Simulation summary

formula	symmetry	theory	remark	energy of mixing ΔE_mix (reference states: WO2 and TiO2, both in space group Pbcn) [meV/atom]
TiW3O8	P2	OFR2	doubtful: it includes the strain energy of another functional's geometry	77.06